Task: estimate the DFT-PBEsol result for Ti-doped polar orthorhombic Hf0.5Zr0.5O2 (Pca2₁) with Ti on 12.5% of cation sites ((111) film, +2% biaxial strain, Hf14Zr14Ti4O64 SQS cell, homogeneous polarization switching via Pbcm with O crossing the cation planes) (remark: not checked against measurements).
Answer: energy barrier to polarisation reversal, ΔE_b 144.2 meV per formula unit, relative energy of the reversed state (initial state = 0, dopants not redistributed) 4.0 meV per formula unit and c-axis spontaneous polarization, half the polarization change on switching 79.4 μC/cm²

Q: What does DFT (LDA) give for polar orthorhombic (Pca21) HfO2 with Y on 6.25% of the cation sites and P on 6.25% of the cation sites (stress-free, one quasi-random Hf28Y2P2O64 cell, lowest unconstrained path found for polarization reversal in 32 formula units) (remark: not checked against measurements; the path passes a structure below both polar states)?
A: The energy barrier to polarisation reversal, ΔE_b is 10.2 meV per formula unit.

Q: What does r²SCAN+rVV10 give for o-HfO2 (Pca2_1) anion-codoped with N (3.12% of the anion sites) and F (3.12% of the anion sites) (Hf32O60N2F2 cell relaxed to zero stress, P reversal in 32 f.u., lowest-energy path obtained with no constraints imposed) (remark: not checked against measurements)?
A: The energy barrier to polarisation reversal, ΔE_b is 62.8 meV per formula unit.

Q: What does DFT-r2SCAN give for Pca2₁ Hf0.5Zr0.5O2 with 6.25% Ca on cation sites, compensated by vacancies on 3.12% of O sites ((001) film biaxially strained by +2%, one Hf15Zr15Ca2O62 SQS, P reversal in 32 f.u., lowest path found, path unconstrained) (remark: not checked against measurements; its saddle is one of uniform reversal)?
A: The energy barrier to polarisation reversal, ΔE_b is 26.7 meV per formula unit.

Q: What does DFT-r2SCAN give for Ti-doped polar orthorhombic Hf0.25Zr0.75O2 (Pca2₁) with Ti on 6.25% of cation sites (σ = 0, Zr23Hf7Ti2O64 SQS (one configuration), homogeneous P reversal through P4_2/nmc) (remark: not checked against measurements)?
A: The energy barrier to polarisation reversal, ΔE_b is 43.6 meV per formula unit, the relative energy of the reversed state (initial state = 0, dopants not redistributed) is 2.8 meV per formula unit and the c-axis spontaneous polarization, half the polarization change on switching is 50.0 μC/cm².

Q: What does HSE06 on r²SCAN+rVV10 geometries give for wurtzite Al0.67Sc0.33N with Mg on 4.17% of the cation sites and Si on 4.17% of the cation sites (stress-free, one quasi-random Al28Sc16Si2Mg2N48 cell, uniform polarization reversal through the layered hexagonal structure) (remark: not checked against measurements)?
A: The energy barrier to polarisation reversal, ΔE_b is 82.0 meV per formula unit.

Task: estimate the r²SCAN+rVV10 result for polar o-HfO2 with 12.5% of the cations replaced by La, placed by filling adjacent cation planes normal to its b axis in turn, and 3.12% of the O sites vacant for compensation (zero stress, Hf28La4O62 supercell, homogeneous switching via Pbcm with O atoms crossing the cation planes) (remark: not checked against measurements; includes an atom's hop to another site).
Answer: energy barrier to polarisation reversal, ΔE_b 134.1 meV per formula unit, relative energy of the reversed state (initial state = 0, dopants not redistributed) 11.9 meV per formula unit and c-axis spontaneous polarization, half the polarization change on switching 65.0 μC/cm²

Task: estimate the HSE06 on r²SCAN+rVV10 geometries result for wurtzite-type AlN with strontium substituted on 12.5% and titanium on 12.5% of the cation sites (0 GPa, one Al36Sr6Ti6N48 quasirandom supercell, spatially uniform +P to −P switching through P6_3/mmc) (remark: not checked against measurements).
Answer: energy barrier to polarisation reversal, ΔE_b 212.4 meV per formula unit